Computed values

DFT-r2SCAN predicts that hexagonal Ba2Cl2PTl(11-20) surface (space group P-6m2) (8.9 Å thin film) has an electron affinity of 2.2 eV.

r2SCAN+D3(BJ) gives a sheet of α-TiCl3 (space group R-3) (1 layer) an electron affinity of 5.1 eV.

r2SCAN+D3(BJ)-ATM gives rhombohedral AuH2Li(11-20) surface (space group R-3m) (11.0 Å thin film) (remark: doubtful: the k-points may have missed a band edge, or a crossing of bands) an electron affinity of 3.7 eV.

DFT (LDA) predicts that the (11-20) surface of MgAs2O6 (space group P-31m) (4.8 Å film) has an electron affinity of 5.8 eV.

DFT-r2SCAN predicts that the (100) surface of Li2BaGeO4 (space group I-42m) (10.8 Å film) has an electron affinity of 2.5 eV.

DFT-r2SCAN predicts that orthorhombic KCO2H(1 0 0) surface (space group Cmcm) (11.7 Å thin film) has an electron affinity of 2.4 eV.

DFT-HSE06 gives monoclinic CsI4(0 0 1) surface (space group P21/c) (15.3 Å thin film) an electron affinity of 3.4 eV.

r2SCAN+SOC gives the (11-20) surface of In2Al2N3P (space group P3m1) (5.1 Å film) an electron affinity of 4.2 eV.

DFT-PBEsol predicts that monoclinic AuSe3SrY(0 1 0) surface (space group P21/m) (8.2 Å thin film) has an electron affinity of 3.8 eV.

DFT-r2SCAN gives monoclinic Ag2CdGeSe3Te(0 1 0) surface (space group Cm) (16.8 Å thin film) an electron affinity of 4.8 eV.

DFT-HSE06 predicts that monoclinic O3SeSr(0 0 1) surface (space group P21/m) (18.7 Å thin film) has an electron affinity of 1.2 eV.

DFT-HSE06 predicts that the (100) surface of BaAl2Te4 (space group P4/nbm) (8.4 Å film) has an electron affinity of 3.2 eV.

DFT-PBEsol gives tetragonal CuInMg2S4(1 0 0) surface (space group I-42m) (5.6 Å thin film) an electron affinity of 3.9 eV.

HISS predicts that hexagonal AgAlO2(10-10) surface (space group P63/mmc) (5.0 Å thin film) has an electron affinity of 3.0 eV.

DFT-PBEsol gives orthorhombic Hg2MgSe3(1 0 0) surface (space group Imm2) (4.3 Å thin film) an electron affinity of 4.0 eV.

HSEsol predicts that tetragonal BLiMgN2(1 0 0) surface (space group I-4m2) (3.8 Å thin film) has an electron affinity of 1.9 eV.

DFT-HSE06 predicts that monoclinic Sc2Te3(0 1 0) surface (space group C2/c) (12.2 Å thin film) has an electron affinity of 4.1 eV.

DFT-PBEsol predicts that tetragonal ordered Cd0.5Hg0.5S(1 1 0) surface (space group I-42d) (4.1 Å thin film) has an electron affinity of 4.1 eV.

DFT-r2SCAN gives the (010) surface of RbInP (space group C2/m) (4.2 Å film) an electron affinity of 1.5 eV.

mBEEF gives monoclinic I4In2Sr(1 0 0) surface (space group C2/m) (6.1 Å thin film) an electron affinity of 3.3 eV.

DFT-r2SCAN predicts that orthorhombic CeO4Sr2(1 0 0) surface (space group Pbam) (12.1 Å thin film) has an electron affinity of 2.9 eV.

DFT-HSE06 gives the (110) surface of Ag2O3 (space group Fdd2) (12.1 Å film) an electron affinity of 6.1 eV.

r2SCAN+D3(BJ) gives a nanosheet of trigonal At2CLu2 (space group P-3m1) (2 monolayers) an electron affinity of 4.1 eV.

DFT-PBEsol predicts that a (11-20) surface slab of BeS2Zn (around 7 Å thick, {110} surface in the parent cubic setting) has an electron affinity of 3.3 eV.